r2SCAN predicts that cobalt aluminide (CoAl) in Pm-3m (in tension along [111], other stresses relaxed) (remark: run without spin, though a magnetic state lies lower at the highest stress) has a strain perpendicular to both the pulling direction and [1-10] at 15% axial extension of -2.6 %, a strain perpendicular to both the pulling direction and [1-10] at 17.5% axial extension of -3.1 %, a strain perpendicular to both the pulling direction and [1-10] at 20% axial extension of -3.5 %, a strain perpendicular to both the pulling direction and [1-10] at 22.5% axial extension of -4.0 %, a strain perpendicular to both the pulling direction and [1-10] at 25% axial extension of -4.4 % and a strain perpendicular to both the pulling direction and [1-10] at 27.5% axial extension of -4.8 %. r2SCAN gives silicon (Si) in Fd-3m (in compression along [111], other stresses relaxed) a lateral strain ε_lat parallel to [1-10] at 12% axial shortening of 2.5 %, a lateral strain ε_lat parallel to [1-10] at 14% axial shortening of 2.9 %, a lateral strain ε_lat parallel to [1-10] at 16% axial shortening of 3.4 %, a lateral strain ε_lat parallel to [1-10] at 18% axial shortening of 3.8 %, a lateral strain ε_lat parallel to [1-10] at 19.4% axial shortening of 4.2 % and a lateral strain ε_lat parallel to [1-10] at 20% axial shortening of 4.4 %. r2SCAN gives an ordered alloy with Al substituting for 1 of 6 Ga atoms in gallium nitride (GaN) in P63mc (wurtzite structure, neutral Ga5AlN6 cell of symmetry P31m, in tension along [0001], other stresses relaxed) a lateral strain in the [2-1-10] direction at 13.6% elongation of -1.3 %, a lateral strain in the [2-1-10] direction at 15% elongation of -1.2 % and a lateral strain in the [2-1-10] direction at 17.5% elongation of -0.8 %. r2SCAN gives aluminum arsenide (AlAs) in F-43m (in tension along [100], other stresses relaxed) a lateral strain in the [010] direction at 30% elongation of -4.9 %, a lateral strain in the [010] direction at 32.5% elongation of -5.2 %, a lateral strain in the [010] direction at 35% elongation of -5.8 % and a lateral strain in the [010] direction at 37.5% elongation of -6.6 %. r2SCAN predicts that lithium niobate (LiNbO3) in R3c (LiNbO3-type structure, in tension along [10-10], other stresses relaxed) has a strain perpendicular to both the pulling direction and [-12-10] at 1% axial extension of -0.2 %, a strain perpendicular to both the pulling direction and [-12-10] at 2.5% axial extension of -0.5 %, a strain perpendicular to both the pulling direction and [-12-10] at 5% axial extension of -0.9 %, a strain perpendicular to both the pulling direction and [-12-10] at 7.5% axial extension of -1.1 %, a strain perpendicular to both the pulling direction and [-12-10] at 8.8% axial extension of -1.2 % and a strain perpendicular to both the pulling direction and [-12-10] at 10% axial extension of -1.2 %. r2SCAN gives an ordered alloy with Sc substituting for 1 of 2 Al atoms in aluminum nitride (AlN) in P63mc (wurtzite structure, neutral AlScN2 cell of symmetry P3m1, Sc fills whole (0001) planes, in tension along [0001], other stresses relaxed) a strain perpendicular to both the pulling direction and [2-1-10] at 1% axial extension of -0.3 %, a strain perpendicular to both the pulling direction and [2-1-10] at 2.5% axial extension of -0.8 %, a strain perpendicular to both the pulling direction and [2-1-10] at 5% axial extension of -1.5 %, a strain perpendicular to both the pulling direction and [2-1-10] at 7.5% axial extension of -2.0 %, a strain perpendicular to both the pulling direction and [2-1-10] at 10% axial extension of -2.5 % and a strain perpendicular to both the pulling direction and [2-1-10] at 12.5% axial extension of -2.9 %. r2SCAN gives Ta in Im-3m (under a constant hydrostatic pressure of 8 GPa, in tension along [100], other stresses relaxed, stress and strain counted from the hydrostatic state) a strain perpendicular to both the pulling direction and [010] at 15% axial extension of -5.0 %, a strain perpendicular to both the pulling direction and [010] at 16.5% axial extension of -5.4 %, a strain perpendicular to both the pulling direction and [010] at 17.5% axial extension of -5.8 %, a strain perpendicular to both the pulling direction and [010] at 18.1% axial extension of -6.0 %, a strain perpendicular to both the pulling direction and [010] at 18.8% axial extension of -6.2 % and a strain perpendicular to both the pulling direction and [010] at 20% axial extension of -6.7 %. r2SCAN gives TiN in Fm-3m (under a constant hydrostatic tension of 2 GPa, in tension along [111], other stresses relaxed, stress and strain counted from the hydrostatic state) (remark: past the first instability in r2SCAN) a strain perpendicular to both the pulling direction and [1-10] at 15% axial extension of -2.6 %, a strain perpendicular to both the pulling direction and [1-10] at 17.5% axial extension of -2.8 %, a strain perpendicular to both the pulling direction and [1-10] at 20% axial extension of -3.0 %, a strain perpendicular to both the pulling direction and [1-10] at 22.5% axial extension of -3.2 %, a strain perpendicular to both the pulling direction and [1-10] at 25% axial extension of -3.3 % and a strain perpendicular to both the pulling direction and [1-10] at 27.5% axial extension of -3.4 %. r2SCAN gives carbon (C) in Fd-3m (under a constant hydrostatic tension of 2 GPa, in tension along [111], other stresses relaxed, stress and strain counted from the hydrostatic state) a strain perpendicular to both the pulling direction and [1-10] at 1% axial extension of 0.0 %, a strain perpendicular to both the pulling direction and [1-10] at 2.5% axial extension of -0.1 %, a strain perpendicular to both the pulling direction and [1-10] at 5% axial extension of -0.2 %, a strain perpendicular to both the pulling direction and [1-10] at 7.5% axial extension of -0.3 %, a strain perpendicular to both the pulling direction and [1-10] at 10% axial extension of -0.3 % and a strain perpendicular to both the pulling direction and [1-10] at 12.5% axial extension of -0.5 %. r2SCAN predicts that silicon carbide (SiC) in P63mc (4H polytype, in compression along [0001], other stresses relaxed) has a strain perpendicular to both the compression axis and [2-1-10] at 12% axial shortening of 1.7 %, a strain perpendicular to both the compression axis and [2-1-10] at 14% axial shortening of 2.2 %, a strain perpendicular to both the compression axis and [2-1-10] at 16% axial shortening of 2.7 %, a strain perpendicular to both the compression axis and [2-1-10] at 18% axial shortening of 3.4 %, a strain perpendicular to both the compression axis and [2-1-10] at 20% axial shortening of 4.2 % and a strain perpendicular to both the compression axis and [2-1-10] at 21% axial shortening of 4.6 %. r2SCAN predicts that TaN in P-6m2 (WC-type structure, in compression along [0001], other stresses relaxed) has a strain perpendicular to both the compression axis and [2-1-10] at 12% axial shortening of 2.6 %, a strain perpendicular to both the compression axis and [2-1-10] at 14% axial shortening of 3.2 %, a strain perpendicular to both the compression axis and [2-1-10] at 16% axial shortening of 3.8 %, a strain perpendicular to both the compression axis and [2-1-10] at 18% axial shortening of 4.5 % and a strain perpendicular to both the compression axis and [2-1-10] at 20% axial shortening of 5.3 %. r2SCAN predicts that molybdenum (Mo) in Im-3m (under a constant hydrostatic tension of 2 GPa, in tension along [111], other stresses relaxed, stress and strain counted from the hydrostatic state) has a strain perpendicular to both the pulling direction and [1-10] at 15% axial extension of -4.3 %, a strain perpendicular to both the pulling direction and [1-10] at 17.5% axial extension of -4.8 % and a strain perpendicular to both the pulling direction and [1-10] at 20% axial extension of -5.4 %. r2SCAN gives ruthenium (Ru) in P63/mmc (in tension along [2-1-10], other stresses relaxed) a lateral strain in the [0001] direction at 13.8% elongation of -3.3 % and a lateral strain in the [0001] direction at 15% elongation of -3.7 %. r2SCAN predicts that tantalum trialuminide (TaAl3) in I4/mmm (D022 structure, in tension along [001], other stresses relaxed) has a strain perpendicular to both the pulling direction and [100] at 1% axial extension of -0.2 %, a strain perpendicular to both the pulling direction and [100] at 2.5% axial extension of -0.4 %, a strain perpendicular to both the pulling direction and [100] at 5% axial extension of -0.6 %, a strain perpendicular to both the pulling direction and [100] at 7.5% axial extension of -0.9 %, a strain perpendicular to both the pulling direction and [100] at 10% axial extension of -1.1 % and a strain perpendicular to both the pulling direction and [100] at 12.5% axial extension of -1.2 %. r2SCAN gives Rh in Fm-3m (under a constant hydrostatic pressure of 8 GPa, in tension along [100], other stresses relaxed, stress and strain counted from the hydrostatic state) (remark: run without spin, though a magnetic state lies lower at the highest stress; past the first instability in r2SCAN) a lateral strain in the [010] direction at 27.5% elongation of -6.1 %, a lateral strain in the [010] direction at 30% elongation of -6.4 %, a lateral strain in the [010] direction at 32.5% elongation of -6.8 %, a lateral strain in the [010] direction at 35% elongation of -7.1 %, a lateral strain in the [010] direction at 37.5% elongation of -7.4 % and a lateral strain in the [010] direction at 40% elongation of -7.6 %. r2SCAN predicts that cobalt disilicide (CoSi2) in Fm-3m (fluorite-type structure, under a constant hydrostatic pressure of 4 GPa, in tension along [100], other stresses relaxed, stress and strain counted from the hydrostatic state) (remark: run without spin, though a magnetic state lies lower at the highest stress; past the first instability in r2SCAN) has a strain perpendicular to both the pulling direction and [010] at 45% axial extension of -9.5 %, a strain perpendicular to both the pulling direction and [010] at 47.5% axial extension of -9.7 %, a strain perpendicular to both the pulling direction and [010] at 50% axial extension of -9.9 %, a strain perpendicular to both the pulling direction and [010] at 52.5% axial extension of -10.1 %, a strain perpendicular to both the pulling direction and [010] at 55% axial extension of -10.3 % and a strain perpendicular to both the pulling direction and [010] at 57.5% axial extension of -10.4 %.